| compound | symmetry | system | method | remark | result |
|---|---|---|---|---|---|
| wurtzite GaN | - | manganese–nitrogen defect pair (Mn_Ga–N_i), charge 0, spin 5/2, about C1 symmetry, nucleus: Ga with 4 N at 1.85 to 1.92 Å, 3.62 Å from the atom with the most spin | r2SCAN on HSE06 geometries | a state with opposed spins is lower; not HSE06's ground state | quadrupole coupling eQVzz/h of ⁶⁹Ga 23.2 MHz; net spin on the atom (in its Voronoi cell) -0.011 electrons |
| theta-Al2O3 | C2/m, #12 | gallium–vacancy defect pair (GaAl–VAl), charge -2, spin 1/2, on the Al site with 4 O at a mean 1.77 Å and the Al site with 4 O at a mean 1.77 Å, about C1 symmetry, nucleus: Ga with 4 O at 1.82 to 1.88 Å, part of the defect, 6.04 Å from the atom with the most spin | PBEsol on HSE06 geometries | - | quadrupole coupling eQVzz/h of ⁶⁹Ga 19.6 MHz; net spin on the atom (in its Voronoi cell) 0.000 electrons |
| β-Ga2O3 | C2/m, #12 | iron–zinc defect pair (FeGa–ZnGa), charge +1, spin 3/2, on the Ga site with 4 O at a mean 1.84 Å and the Ga site with 6 O at a mean 2.00 Å, about C1 symmetry, nucleus: Ga with 6 O at 1.91 to 2.16 Å, 3.09 Å from the atom with the most spin | DD-PBE0 on HSE06 geometries | the ground state is unsure; the sign means little, as η is near 1 | quadrupole coupling eQVzz/h of ⁶⁹Ga 20.9 MHz |
| ordered Hf0.5Zr0.5O2 | Pc, #7 | gallium–hydrogen defect pair (Ga_Hf–H_i), polar orthorhombic phase, Hf and Zr in alternate (001) planes, charge -1, spin 1/2, about C1 symmetry, nucleus: Ga with 3 O at 1.87 to 1.99 Å and 1 H at 1.90 Å, part of the defect and with the most spin | HSE06 | this charge is never the stable one | quadrupole coupling eQVzz/h of ⁶⁹Ga 31.9 MHz; field-gradient asymmetry η 0.17; net spin on the atom (in its Voronoi cell) 0.315 electrons; net s spin on the atom (in its PAW sphere) 0.235 electrons; net p spin on the atom (in its PAW sphere) 0.125 electrons; net d spin on the atom (in its PAW sphere) 0.011 electrons |